F_i defect in amorphous In-Ga oxide, cation ratio In:Ga = 1:5, charge -1, as a fluoride ion, with F bonded to Ga at 2.08 Å, Ga at 2.09 Å by DFT-r2SCAN (remark: a learned potential made the glass) → highest harmonic wavenumber of the defect's atoms, with the host held 342 cm-1, Bader charge of that F -0.81 e
F_i defect in amorphous Ga-Zn oxide, cation ratio Ga:Zn = 1:2, charge -1, as a fluoride ion, with F bonded to Zn at 2.06 Å, Zn at 2.12 Å, Zn at 2.12 Å by DFT-r2SCAN (remark: a learned potential made the glass) → highest harmonic wavenumber of the defect's atoms, with the host held 341 cm-1, Bader charge of that F -0.80 e
Cl_i defect in amorphous In-Ga oxide, cation ratio In:Ga = 2:1, charge -1, as a chloride ion, with Cl bonded to Ga at 2.28 Å, In at 2.78 Å, In at 2.86 Å by DFT-r2SCAN (remark: a learned potential made the glass) → highest harmonic wavenumber of the defect's atoms, with the host held 296 cm-1, Bader charge of that Cl -0.67 e